DFT results

With PBEsol, with HSE06's band energies, we obtain for monoclinic Al5As3Se3 in Cm, #8 (carriers: both) an electron mobility along the highest-mobility axis (full matrix elements) of 320 cm²/(V s), a weighted electron mobility μ(m*_DOS/me)^(3/2) of 77 cm²/(V s), a momentum relaxation time τm of electrons of 54 fs, an absolute value of the Seebeck coefficient S at n = 10¹⁸ cm⁻³ (n-type, same model) of 370 μV/K, a conduction-band density-of-states mass from the HSE06 band structure of 0.46 mₑ and a weighted hole mobility μ(m*_DOS/me)^(3/2) of 43 cm²/(V s).
Calculations on tetragonal SrCu2O2 (strontium copper oxide) in I41/amd, #141 (carriers: both) with PBEsol, with HSE06's band energies yield an electron mobility along the highest-mobility axis (full matrix elements) of 120 cm²/(V s), a μe ⊥ c (tetragonal, trigonal or hexagonal) of 120 cm²/(V s), a mobility of electrons along the unique axis c of a uniaxial crystal of 110 cm²/(V s), a weighted electron mobility μ(m*_DOS/me)^(3/2) of 24 cm²/(V s), a momentum relaxation time τm of electrons of 24 fs and an absolute value of the Seebeck coefficient S at n = 10¹⁸ cm⁻³ (n-type, same model) of 350 μV/K.
Calculations on tetragonal CuZn2AlTe4 (copper zinc aluminum telluride) in I-4, #82 (carriers: electrons) with PBEsol, with HSE06's band energies (remark: not converged) yield an electron mobility along the highest-mobility axis (full matrix elements) of 1300 cm²/(V s), a μe ⊥ c (tetragonal, trigonal or hexagonal) of 1300 cm²/(V s), a mobility of electrons along the unique axis c of a uniaxial crystal of 1200 cm²/(V s), an electron weighted mobility μw of 71 cm²/(V s) and a momentum relaxation time τm of electrons of 110 fs.
With PBEsol, with HSE06's band energies, we obtain for Ca2CdP2 in Cmc21 (remark: not converged) an electron mobility along the highest-mobility axis (full matrix elements) of 210 cm²/(V s), a momentum scattering time of holes of 26 fs, a weighted hole mobility μ(m*_DOS/me)^(3/2) of 43 cm²/(V s) and an ambipolar mobility of 94 cm²/(V s).
Calculations on cubic Cd4TeSe3 in P-43m, #215 (carriers: electrons) with PBEsol, with HSE06's band energies yield an electron mobility along the highest-mobility axis (full matrix elements) of 1100 cm²/(V s), a weighted electron mobility μ(m*_DOS/me)^(3/2) of 40 cm²/(V s), a momentum relaxation time τm of electrons of 74 fs, an absolute value of the Seebeck coefficient S at n = 10¹⁸ cm⁻³ (n-type, same model) of 200 μV/K, a percentage of n-type resistivity due to acoustic-phonon scattering, rounded to the nearest 5% of 0.00 % and a conduction-band density-of-states mass from the HSE06 band structure of 0.11 mₑ.
With PBEsol, with HSE06's band energies, we obtain for InGaTe3 in Cc (remark: not converged) an electron mobility along the highest-mobility axis (full matrix elements) of 310 cm²/(V s).
Calculations on tetragonal Ag2Cu2TiS4 (silver copper titanium sulfide) in I-42m, #121 with PBEsol, with HSE06's band energies (remark: not converged) yield an electron mobility along the highest-mobility axis (full matrix elements) of 52 cm²/(V s), a momentum scattering time of holes of 36 fs, a c-axis hole mobility (tetragonal, trigonal or hexagonal crystal) of 77 cm²/(V s), a μp along the axis of maximum hole mobility, from full matrix elements of 77 cm²/(V s), a weighted hole mobility μ(m*_DOS/me)^(3/2) of 190 cm²/(V s) and an ab-plane hole mobility μh for tetragonal, trigonal or hexagonal symmetry of 38 cm²/(V s).
Calculations on tetragonal Ag2ZnSiTe4 in I-4, #82 (carriers: electrons) with PBEsol, with HSE06's band energies (remark: not converged) yield an electron mobility along the highest-mobility axis (full matrix elements) of 1900 cm²/(V s), a μe ⊥ c (tetragonal, trigonal or hexagonal) of 1700 cm²/(V s), a mobility of electrons along the unique axis c of a uniaxial crystal of 1900 cm²/(V s), a weighted electron mobility μ(m*_DOS/me)^(3/2) of 92 cm²/(V s) and a momentum relaxation time τm of electrons of 150 fs.
With PBEsol, with HSE06's band energies, we obtain for orthorhombic CuGa3P2Se2 in Fmm2, #42 (carriers: electrons) an electron mobility along the highest-mobility axis (full matrix elements) of 1000 cm²/(V s), an electron weighted mobility μw of 86 cm²/(V s), a momentum relaxation time τm of electrons of 110 fs, an absolute value of the Seebeck coefficient S at n = 10¹⁸ cm⁻³ (n-type, same model) of 250 μV/K, a percentage of n-type resistivity due to acoustic-phonon scattering, rounded to the nearest 5% of 10 % and a conduction-band density-of-states mass from the HSE06 band structure of 0.20 mₑ.
Calculations on PtS2 in R-3m (carriers: electrons) with PBEsol, with HSE06's band energies yield an electron mobility along the highest-mobility axis (full matrix elements) of 160 cm²/(V s), a μn (basal plane) of 160 cm²/(V s), a mobility of electrons along the unique axis c of a uniaxial crystal of 120 cm²/(V s), a weighted electron mobility μ(m*_DOS/me)^(3/2) of 410 cm²/(V s), a momentum relaxation time τm of electrons of 44 fs and an absolute value of the Seebeck coefficient S at n = 10¹⁸ cm⁻³ (n-type, same model) of 520 μV/K.
Calculations on zinc-blende CdTe in F-43m (carriers: both) with PBEsol, with HSE06's band energies yield an electron mobility along the highest-mobility axis (full matrix elements) of 1700 cm²/(V s), a weighted electron mobility μ(m*_DOS/me)^(3/2) of 48 cm²/(V s), a momentum relaxation time τm of electrons of 97 fs, an absolute value of the Seebeck coefficient S at n = 10¹⁸ cm⁻³ (n-type, same model) of 190 μV/K, a percentage of n-type resistivity due to acoustic-phonon scattering, rounded to the nearest 5% of 0.00 % and a conduction-band density-of-states mass from the HSE06 band structure of 0.09 mₑ.
Calculations on Zn2Al2S5 in C2 (carriers: electrons) with PBEsol, with HSE06's band energies yield an electron mobility along the highest-mobility axis (full matrix elements) of 150 cm²/(V s), a weighted electron mobility μ(m*_DOS/me)^(3/2) of 44 cm²/(V s), a momentum relaxation time τm of electrons of 28 fs, an absolute value of the Seebeck coefficient S at n = 10¹⁸ cm⁻³ (n-type, same model) of 390 μV/K, a percentage of n-type resistivity due to acoustic-phonon scattering, rounded to the nearest 5% of 5 % and a conduction-band density-of-states mass from the HSE06 band structure of 0.47 mₑ.